DFT results

We ran r2SCAN+rVV10 on a lone aluminum (Al) atom on free-standing pristine graphene, lattice stretched 4% in both in-plane directions (at its final position after adsorption) and found that its Bader charge of Al is 0.83 e and its shortest Al-C distance is 2.57 Å.
When a surface Al atom (bonded to 9 Al, and to Cl and Mo of the adsorbate; 0.1 Å above the adsorbate-free surface's top heavy atom) beside the adsorbed product of the step MoOCl4 → MoOCl3* + Cl* on clean Al(111) surface (surface coverage 0.91 nm⁻²) is calculated with r2SCAN on r2SCAN+rVV10 geometries (remark: the product may have lower forms), the Bader charge of Al (ground state) is 0.31 e and the Bader charge of Al (with the core hole, counting its charge) is -1.09 e.
When the point defect Al<sub>i</sub> in iridium(IV) oxide (P4<sub>2</sub>/mnm) is calculated with r2SCAN meta-GGA, the Bader charge of Al is 2.55 e, the magnetic moment of Al is 0.0 μB, the relaxation volume is 13.3 Å³ and the shortest Al-O distance is 1.78 Å.
When a surface Al atom (bonded to 3 O, and to O of the adsorbate; 0.4 Å above the adsorbate-free surface's top heavy atom) beside reacted AlMe2(OiPr) (split into C4H10AlO (on Al and O) and CH3 (on Al)) on bare α-Al2O3(0001) (coverage 0.73 per nm²) is calculated with r2SCAN on r2SCAN+rVV10 geometries (remark: other products may be lower), the Bader charge of Al (ground state) is 2.48 e and the Bader charge of Al (with the core hole, counting its charge) is 2.94 e.
We ran r2SCAN meta-GGA on vacancy-mediated migration of aluminum in molybdenum monocarbide (P-6m2) (substituting for C, as a complex with a vacant C site) and found that its Bader charge of Al (in the lowest state) is 1.79 e, its magnetic moment of Al (in the lowest state) is 0.0 μB, its relaxation volume (in the lowest state) is 10.4 Å³, its shortest Al-Mo distance (in the lowest state) is 2.33 Å and its shortest Al-C distance (in the lowest state) is 2.81 Å.
When a surface Al atom (bonded to 6 Ru and 3 Al, and to N and C of the adsorbate; 0.3 Å below the adsorbate-free surface's top heavy atom) beside intact adsorbed pyridine on clean RuAl(110) (surface coverage 1.00 nm⁻²) is calculated with r2SCAN on r2SCAN+rVV10 geometries, the Bader charge of Al (ground state) is 2.08 e and the Bader charge of Al (with the core hole, counting its charge) is 0.92 e.
When a surface Al atom (bonded to 6 Ni and 3 Al, and to O of the adsorbate; 0.2 Å above the adsorbate-free surface's top heavy atom) beside intact adsorbed MoOCl4 on clean NiAl(110) (surface coverage 1.08 nm⁻²) is calculated with r2SCAN on r2SCAN+rVV10 geometries (remark: may be in another magnetic state; at best metastable, as a reacted form is lower), the Bader charge of Al (ground state) is 1.85 e and the Bader charge of Al (with the core hole, counting its charge) is 0.57 e.
We ran r2SCAN meta-GGA on interstitial Al in amorphous Si<sub>2</sub>N<sub>2</sub>O (charge state 0, averaged over cells) (remark: a learned potential made the glass; charge or spin leaves the guest in some cells; the guest binds to a flaw of the glass in some cells) and found that its Bader charge of Al (at the start of migration) is 2.55 e, its net spin moment (at the start of migration) is 1 μB, its distance from Al to its nearest atom (at the start of migration) is 1.74 Å and its strain energy of the glass (at the start of migration) is 9.02 eV.
We ran r2SCAN meta-GGA on Al3Sc (Pm-3m) (L12 structure) and found that its Bader charge of Al (on the site beside 8 Al and 4 Sc) is -0.42 e and its Bader charge of Sc (on the site beside 12 Al) is 1.24 e.
We ran r2SCAN on r2SCAN+rVV10 geometries on an Al atom (in CH3AlCl; bonded to C and Cl, and to 2 N and Al of the surface) of reacted AlMe2Cl (split into CH3AlCl (on Al and N) and CH3 (on Al)) on clean AlN(10-10) (surface coverage 1.08 nm⁻²) (remark: other products may be lower) and found that its Bader charge of Al (ground state) is 2.33 e, its Bader charge of Al (with the core hole, counting its charge) is 2.40 e and its adsorbate's gain of Bader electrons with the core hole (which overstates the charge transfer) is 0.46.
We ran r2SCAN meta-GGA on Al on Hf's site next to interstitial F in monoclinic HfO2 (P21/c) (charge -2, on the O site with 3 Hf at 2.04 to 2.14 Å, atom: Al with 5 O at 1.83 to 2.13 Å, part of the defect) and found that its Bader charge of Al (ground state) is 2.50 e.
When an Al atom (bonded to 3 Cl, and to N of the surface) of intact adsorbed AlCl3 on Si(100)-(2×1), with one NH2 and one H on each dimer, and every NH2 on the same side of the row (coverage 0.85 per nm²) is calculated with r2SCAN on r2SCAN+rVV10 geometries, the Bader charge of Al (ground state) is 2.39 e, the Bader charge of Al (with the core hole, counting its charge) is 2.60 e and the adsorbate's gain of Bader electrons with the core hole (which overstates the charge transfer) is 0.21.
We ran r2SCAN on r2SCAN+rVV10 geometries on an Al atom (in AlCl2; bonded to 2 Cl, and to 2 O of the surface) of reacted AlCl3 (split into AlCl2 (on O) and Cl (on Mo)) on half-monolayer (2×1) phase of O in triply coordinated sites on Mo(110) (surface coverage 0.89 nm⁻²) (remark: other products may be lower) and found that its Bader charge of Al (ground state) is 2.43 e, its Bader charge of Al (with the core hole, counting its charge) is 2.70 e and its adsorbate's gain of Bader electrons with the core hole (which overstates the charge transfer) is 0.46.
We ran r2SCAN on r2SCAN+rVV10 geometries on an Al atom (bonded to 3 Cl) of gaseous aluminium trichloride (AlCl3) (gas phase, single molecule) and found that its Bader charge of Al (ground state) is 2.35 e and its Bader charge of Al (with the core hole, counting its charge) is 2.50 e.
We ran r2SCAN meta-GGA on an extra Al atom in fluorosilicate glass (SiOF) with 7% F (charge 0, mean over cells' lowest sites) (remark: the glass is a bond-switching model) and found that its Bader charge of Al is 2.60 e and its net spin moment is 1 μB.
We ran r2SCAN meta-GGA on an Al atom (bonded to 4 O at 1.86 to 1.99 Å and 1 N at 1.92 Å; 2.1 Å into the amorphous Al2O3 from the electrode's outer plane) in a stack of amorphous Al2O3 between TiN(001) electrodes (remark: one small model of the interface; the stack has a lower, rebuilt form) and found that its Bader charge of Al (ground state) is 2.57 e and its gain of electrons on the atom with a core hole (in the bands within about 1 eV of the Fermi level) is 0.10.